HSE06@PBE predicts that a (010)-oriented surface of ferroelectric orthorhombic HfO₂ (film thickness 5.1 Å) has an E_vac − E_CBM of 3.2 eV. Measurements on HfO2 (phase not stated) find an electron affinity of 2.5 eV.